PET-OMAD-S (machine-learned potential) predicts that thallous triiodide (TlI3) (No. 139) (remark: doubtful: it includes the strain energy of another functional's geometry) has an enthalpy of formation of -0.4 eV atom⁻¹. DFT (PBEsol) predicts that BiKO6Sn2 (No. 38) has an enthalpy of formation of -1.6 eV atom⁻¹. r²SCAN+rVV10 gives niobium iron antimonide (NbFeSb) (No. 216) an enthalpy of formation of -0.3 eV atom⁻¹. r²SCAN+rVV10 predicts that AsIn4P2Sb (No. 8) (remark: doubtful: it includes the strain energy of another functional's geometry) has an enthalpy of formation of -0.3 eV atom⁻¹. WC predicts that NbO6SnZr (No. 156) (remark: doubtful: it includes the strain energy of another functional's geometry) has an enthalpy of formation of -2.6 eV atom⁻¹. DFT (PBE) gives As4Ni3Tb3 (No. 220) an enthalpy of formation of -0.9 eV atom⁻¹. RPBE predicts that Hg2SSe (R-3m) (remark: doubtful: it includes the strain energy of another functional's geometry) has an enthalpy of formation of 0.2 eV atom⁻¹. PET-MAD-S 1.6 (machine-learned potential) gives Si4GeSn3 (R3m) an enthalpy of formation of 0.2 eV atom⁻¹.